First-principles data

Task: estimate the HSE06@PBE result for the (100) orthorhombic AlGa2AsSb2 surface (space group No. 44) (8.6 Å film).
Answer: conduction band minimum below the vacuum level 3.95 eV

Task: estimate the PBE+D3 result for the (10-10) hexagonal ordered Sn0.5Ge0.5 surface (space group No. 186) (3.7 Å film, hydrogen-capped).
Answer: conduction band minimum below the vacuum level 3.27 eV